We ran r2SCAN on Sn3Pb3S2Se4 (C2) ((010) in-plane biaxial strain of +1%) (remark: without LO-TO splitting) and found that its highest zone-center phonon frequency is 186 cm⁻¹.
When K3ScBr6 (C2/m) is calculated with r2SCAN (remark: without LO-TO splitting), the highest zone-center phonon frequency is 241 cm⁻¹.
We ran PBEsol on Ti2RuAl (Immm) (remark: without LO-TO splitting) and found that its highest zone-center phonon frequency is 327 cm⁻¹.
We ran MACE-MPA-0 (machine-learned potential) on L12 FePt3 (Pm-3m) (remark: not the ground state; without LO-TO splitting) and found that its highest zone-center phonon frequency is 184 cm⁻¹.
When CrSbF6 (R-3) ([1-100], [0001] shear strain component = +4.5%) is calculated with PBEsol (remark: without LO-TO splitting), the highest zone-center phonon frequency is 556 cm⁻¹.
We ran r2SCAN on Nb3Ge5As (C2) (remark: without LO-TO splitting) and found that its highest zone-center phonon frequency is 261 cm⁻¹.
When niobium disilicide (NbSi2) (Cmcm) (+2.4% biaxial (001) strain at constant perpendicular cell length) is calculated with HSE06 (remark: without LO-TO splitting), the highest zone-center phonon frequency is 415 cm⁻¹.
We ran rVV10 on Sr2TeI2 (P-3m1) (remark: without LO-TO splitting) and found that its highest zone-center phonon frequency is 149 cm⁻¹.
We ran PET-OMat-S (machine-learned potential) on KAg3TiSe4 (P-43m) (remark: without LO-TO splitting) and found that its highest zone-center phonon frequency is 309 cm⁻¹.
We ran GFN1-xTB (tight binding) on SnSi9 (I-4) (constrained to the GeSi9 lattice) (remark: without LO-TO splitting) and found that its highest zone-center phonon frequency is 478 cm⁻¹.
When SnZnSe2 (R3m) (P = 1 GPa) is calculated with r2SCAN+D3(BJ) (remark: without LO-TO splitting), the highest zone-center phonon frequency is 252 cm⁻¹.
We ran PBEsol on Y3ZrO (Pm-3m) (remark: without LO-TO splitting) and found that its highest zone-center phonon frequency is 325 cm⁻¹.
When ZrTi2AgN (P4/mmm) is calculated with HSE06 (remark: without LO-TO splitting), the highest zone-center phonon frequency is 622 cm⁻¹.
When ZrNiCuAl (F-43m) is calculated with PET-OMat-S (machine-learned potential) (remark: without LO-TO splitting), the highest zone-center phonon frequency is 268 cm⁻¹.
When LiZn2GaAl (I-4m2) is calculated with PBEsol (remark: without LO-TO splitting), the highest zone-center phonon frequency is 276 cm⁻¹.
When Ba2NaO3 (Immm) is calculated with r2SCAN (remark: without LO-TO splitting), the highest zone-center phonon frequency is 497 cm⁻¹.